reaction SiH2(NSi2H6)(g) → SiH2(g) + NSi2H6(g) by ωB97M-V//ωB97X-D3(BJ) (remark: not checked against measurements) → bond dissociation energy at 0 K 3.60 eV
Al2O3, PKA on the Al sublattice, corundum, CN = 6 (O), 190 atoms, 0 K, PKA direction [1 -0.1 -0.9 0.02], 42° off a PKA-to-ligand vector, impact parameter b = 0.5 Å to Al 2.8 Å ahead by r2SCAN molecular dynamics → farthest excursion of the struck atom (after a recoil of 42.8 eV) 1.91 Å, farthest excursion of the struck atom (after a recoil of 51.4 eV) 2.05 Å, farthest excursion of the struck atom (after a recoil of 61.6 eV) 2.21 Å, farthest excursion of the struck atom (after a recoil of 74 eV) 2.40 Å, farthest excursion of the struck atom (after a recoil of 81 eV) 2.52 Å, farthest excursion of the struck atom (after a recoil of 88.7 eV) 2.91 Å
IrF4 adsorbed on IrAl(110) exposing both Al and Ir atoms by rev-vdW-DF2 → zero-point energy change on adsorption 0.02 eV, net Bader charge on the adsorbate -2.05 e, work function change on adsorption (one adsorbate per 1.02 nm²) 0.20 eV, highest harmonic wavenumber of the adsorbate 429 cm-1
a Si dangling bond (backed by two N and one O) near the interface of Si2N2O on Si(001), 3.5 Å into the amorphous Si2N2O from interface 1, total charge 0, reaction: Si-H + H′2 → Si-H′ + HH′ by r2SCAN+rVV10 (remark: one path at one site in one model; not checked against measurements) → forward barrier 1.92 eV, reverse barrier 2.55 eV, reaction energy (final less initial state) -0.63 eV
gaseous ZnCp, name: (cyclopentadienyl)zinc by ωB97M-V//ωB97X-D3(BJ) → Zn 4s share of the orbital emptied by vertical ionization 84 %, C 2p share of the orbital emptied by vertical ionization 8 %, share of the orbital emptied by vertical ionization that lies outside the free atoms' occupied shells 7 %, root-mean-square radius of the orbital emptied by vertical ionization 1.8 Å
Mo2SbS2 (P21/m), r2SCAN structure, axes b < a < c by r2SCAN + spin-orbit coupling → mean Fermi velocity 4.07 ×10⁵ m/s
argutite (GeO2), pair made of interstitial H and a substitutional Ga impurity at the Ge site, charge 0, C1 symmetry, local vibrational mode: the highest of 3, mainly a stretch of O-H by r2SCAN (remark: the neighbours' giving way would lower it by roughly 3%) → anharmonic fundamental wavenumber (along this mode alone) 3144 cm-1, anharmonic first-overtone wavenumber 6022 cm-1, anharmonic fundamental wavenumber (with D in place of H) 2338 cm-1, anharmonic H/D wavenumber ratio 1.345, anharmonic change of the wavenumber (from the harmonic one) -7.1 %
a-SiO2, one HF molecule by transition-state theory on PBE0-D3(BJ) on r2SCAN+rVV10 geometries (remark: not checked against measurements; a learned potential made the glass; uncertain by an order of magnitude or more; a real film may be far more permeable; in some cells a lower path may be missing, or one of the path's saddles is unconfirmed, so the barrier may be too low) → log10 of the permeability in mol/(m s Pa) (dilute gas, 200 °C, median over 5 cells) -16.8, log10 of the permeability in mol/(m s Pa) (dilute gas, 400 °C, median over 5 cells) -16.2, log10 of the permeability in mol/(m s Pa) (dilute gas, 900 °C, median over 5 cells) -15.5